## CoBiTe (P2/m), -1.2% uniaxial strain along [100]
GGA-PBE results
longest distance from Bi to its first shell of neighbours: 2.658 Å
mean transverse strain: 0.393 %

## HfTiS4, sheet, +1% biaxial strain in its plane
HSE results
calculated smallest direct gap: 1.366 eV

## N7 Ti6 Zr1 (R-3m, No. 166)
PET-OMAD-S (machine-learned potential) results
formation energy: -1.9 eV per atom

## Fe1 Ni6 Pt1 (P4/mmm, No. 123), (110) plane strained biaxially by -1%
EAM (force field) results
energy relative to the unstrained cell: 2.248 meV/atom
mean in-plane stress, positive in tension: -3.259 GPa

## In3 Sb3 Se1 Te8 (Cm, No. 8), (001) plane strained biaxially by -1.6%
PET-OMat-S+D3(BJ) (machine-learned potential) results
volume: 30 Å³ per atom

## rock-salt LaAs (Fm-3m)
SevenNet-0 (machine-learned potential) results
shear modulus (Hill average): 26.44 GPa
Young's modulus (Hill average): 69.57 GPa
elastic constant C11: 128.0 GPa
elastic constant C12: 30.24 GPa
elastic constant C44: 17.09 GPa

## ordered WSe1.5Te0.5, ultrathin sheet, +2% in-plane biaxial strain
GGA-PBE results
mean distance to the nearest neighbour: 2.589 Å
height between the outermost atoms: 3.516 Å
shortest distance from Te to its first shell of neighbours: 2.735 Å
longest distance from Te to its first shell of neighbours: 2.739 Å

## BaNaAgSnSe4 (C2), at 1 GPa
GGA-PBE results
longest distance from Ba to its first shell of neighbours: 3.485 Å
change in volume: -3.196 %